crystal  space group  system  functional  result
PdTe5  P-3m1  -  PBEsol  ΔHf -0.15 eV atom⁻¹
lead bromoiodide (PbIBr)  Aem2  -  rev-vdW-DF2  crystal density 6.81 g/cm^3; signed distance to the hull of all other phases (positive above) 47 meV atom⁻¹
Na2BaZn  P4mm  -  anisotropic Eliashberg theory in PBEsol  superconducting transition temperature from anisotropic Eliashberg theory 0.0 K
BaAuGe  P63/mmc  -  r2SCAN+rVV10  largest plasma energy ħω_p along any direction 5.23 eV; plasma frequency spread Δωp (max − min) 3.55 eV
KNa5H4F2  P-3m1  -  r2SCAN+rVV10  crystal density 1.92 g/cm^3; signed distance to the hull of all other phases (positive above) 18 meV atom⁻¹; cohesive energy (E_coh) 2.65 eV atom⁻¹
gold(III) oxide chloride (AuOCl)  P21/c  -  r2SCAN, of the electrons alone  optical birefringence 0.455; n 2.585
YSnSbO6  P321  -  r2SCAN  net magnetic moment μ 0.00 μB per atom
Ba2ZnCl6  Fm-3m  temperature: 600, doping: 21  r2SCAN  electron conductivity effective mass at n = 10²¹ cm⁻³ and 600 K 0.61 mₑ; Fermi surface complexity factor at an electron concentration of 10²¹ cm⁻³ and 600 K 1.6; peak thermoelectric power factor (PF) for electrons along the most favorable axis at 600 K with a constant relaxation time of 10 fs 16.2 μW/(cm K²); hole conductivity effective mass at p = 10²¹ cm⁻³ and 600 K 2.64 mₑ; Fermi surface complexity factor at a hole concentration of 10²¹ cm⁻³ and 600 K 2.0; peak thermoelectric power factor (PF) for holes along the most favourable axis at 600 K with a constant relaxation time of 10 fs 36.0 μW/(cm K²)
LiAgBr2  P-4m2  -  r2SCAN+rVV10  pressure coefficient of the mean refractive index 18.62 10⁻³ per GPa; largest stress-optical coefficient 96.7 per TPa; highest AO figure of merit for longitudinal acoustic waves 22.23 10⁻¹⁵ s³/kg; max. Brillouin FOM (n⁷p²/ρv) 433.3 10⁻⁹ m² s/kg
orthorhombic CsCu5S3  -  -  r2SCAN  r2SCAN phonon-mode CTE compensation ratio −α_neg/α_pos at 300 K 0.0 %
LiGe  I41/amd  -  r2SCAN  spectral width of the hyperbolic region 0.00 eV; chroma C* 3; lightness index L* 79; color coordinate a* 2; colour coordinate b* -3; lowest plasma energy Ep over electric-field directions 4.58 eV
SrGaSiH  P3m1  temperature: 600, doping: 20  r2SCAN  transport effective mass of electrons for n = 10²⁰ cm⁻³ at 600 K 0.31 mₑ; Nv*K* for electrons (n = 10²⁰ cm⁻³, T = 600 K) 5.7; peak thermoelectric power factor (PF) for electrons along the most favorable axis at 600 K with a constant relaxation time of 10 fs 48.3 μW/(cm K²); inertial (conductivity) effective mass at 600 K with 10²⁰ holes/cm³ 0.58 mₑ; p-type Fermi surface complexity factor Nv*K* at 10²⁰ cm⁻³ and 600 K 1.5; peak thermoelectric power factor (PF) for holes along the most favourable axis at 600 K with a constant relaxation time of 10 fs 25.9 μW/(cm K²)